First-principles data

crystal  space group  case  theory  remark  result
Ba1 F20 Nb6 Sr2  C2/c, No. 15  neutral Nb monovacancy, Nb-rich  r2SCAN  -  defect formation energy 1.76 eV
Ba2 Ge3 Pt1  P-62m, No. 189  no spin  r²SCAN+rVV10  -  volume 26.6 Å³/atom
As15 B2 Ge2 In13 S64  P1, No. 1  -  HSE06  -  calculated band gap 2.77 eV
Cl4 Lu2 S1  P-1, No. 2  -  r2SCAN  -  density 4.35 g/cm³; energy above competing phases 44 meV/atom; cohesive energy 4.87 eV/atom
MgAl2Se4  I-4  (103) surface  r²SCAN+rVV10  -  surface energy 0.77 J/m2
Bi4 Pb3 Pd3(10-11) slab  R-3, No. 148  -  r²SCAN+rVV10  -  surface energy 0.60 J/m2
LiAg3W2O8  Pnnm  -  r²SCAN+U  -  calculated least direct gap 2.47 eV
La8CoNi3  Pm  -  r²SCAN+rVV10  -  net moment 0.00 μB/atom
S1 Sc7 Si6  Pmmn, No. 59  -  r2SCAN  -  mean surface energy of the equilibrium shape 0.93 J/m²; share of the equilibrium shape on its main form of face 45 %; flatness of the equilibrium shape 1.8; elongation of the equilibrium shape 1.12; sphericity of the equilibrium shape 0.81; formation energy of a 5 nm particle -0.892 eV per atom
Co2 Cu1 Fe9(001) slab  P4/mmm, No. 123  slab: large  r2SCAN  -  adsorption energy of H by r2SCAN -0.32 eV; adsorption energy of N by r2SCAN -1.46 eV; adsorption energy of H less that of N by r2SCAN 1.14 eV
Y6Pt7Cu  R-3  interstitial He  r2SCAN  in a cell of 14 atoms  binding energy of one added He atom -1.68 eV; volume that one added He atom takes up 7.2 Å³
CaBi4O9  P2/c  -  r²SCAN+rVV10  -  shear modulus 43 GPa; Young's modulus 109 GPa
Au1 In1 Sc2  P4/mmm, No. 123  -  r2SCAN  -  volume 20.9 Å³/atom
Pt1 W1  Pmma, No. 51  -  OFR2  -  density 20.85 g/cm³; states at Fermi level 0.66 per eV per atom
α-zinc pyrovanadate  C2/c, No. 15  neutral O monovacancy, O-rich  r2SCAN  -  defect formation energy 4.05 eV
Ca2 O7 Ru2 Sr1  Cmc21, No. 36  -  r²SCAN+rVV10  -  density 5.41 g/cm³; energy above competing phases 15 meV/atom; cohesive energy 5.61 eV/atom; states at Fermi level 0.25 per eV per atom
ZnBe3Te4  P-43m  -  r2SCAN  -  electronic permittivity by r2SCAN 7.11
Bi1 O6 Pb1 Rb1 Te1  Pmn21, No. 31  -  HSE06  -  calculated least direct gap 3.36 eV; calculated band gap with spin-orbit coupling 2.47 eV
C5 Ca1 Mg2 Mn2 N10  P-1, No. 2  -  r²SCAN+rVV10  -  density-of-states mass of the electrons 2.24 mₑ; density-of-states mass of the holes 7.40 mₑ; electrons' least distance to the next band, among the states near their edge 0.00 eV; electron mass in the lightest direction 1.10 mₑ; electron mass in the heaviest direction 8.35 mₑ; distance from the electrons' edge to the other spin's 0.00 eV
Dy3 O12 Th1 V4  P21/m, No. 11  -  r2SCAN  -  density 8.05 g/cm³; energy above competing phases 26 meV/atom; states at Fermi level 0.13 per eV per atom
As1 Li1 O6 Te1  R3, No. 146  -  r2SCAN  -  bulk modulus 74 GPa
Bi1 O6 Sb1 Sr1  P312, No. 149  -  r²SCAN+rVV10  -  shear modulus 44 GPa; Young's modulus 115 GPa
BaSF  Cmce  -  r2SCAN  -  energy of formation -2.92 eV/atom
Cu1 O5 Ti1 V1  P-1, No. 2  no spin  r2SCAN  -  volume 11.6 Å³/atom
Bi4 O32 Tl1 V5 W4  P1, No. 1  -  HSE06  -  calculated band gap 2.04 eV
Sr7Ga2Te8  R-3m  -  r2SCAN  -  density 4.75 g/cm³; energy above competing phases 123 meV/atom; cohesive energy 3.75 eV/atom; states at Fermi level 0.24 per eV per atom
Y3InSe6  Cmc21  -  r²SCAN+rVV10  -  net moment 0.00 μB/atom
Be3Hg2Si5As10  I-4  -  r²SCAN+rVV10  -  bulk modulus 79 GPa
Ba7 Cl2 F12(10-10) slab  P-6, No. 174  -  r2SCAN  -  surface energy 0.51 J/m2
La2 Ni3(010) slab  Cmce, No. 64  no spin  r2SCAN  -  surface energy 0.80 J/m2
Mg3 Se2 Te1  Cmcm, No. 63  -  r²SCAN+rVV10  -  volume 22.3 Å³/atom
Al3 As1 S3  Pc, No. 7  -  r²SCAN+rVV10  -  net moment 0.00 μB/atom